DFT results

4H-silicon carbide, substitutional Ca impurity at the Si site, 4H polytype, charge 0, spin 1, on the quasi-cubic site of Si, about Cs symmetry, nucleus: C with 4 Si at 1.87 to 1.90 Å, 2.78 Å from the atom with the most spin, mean of 2 alike by PBEsol on HSE06 geometries → A_iso(¹³C) 6.49 MHz, axial component b of the carbon-13 hyperfine tensor (A∥ = a + 2b) 2.81 MHz, N↑ − N↓ in the atom's Voronoi cell 0.053 electrons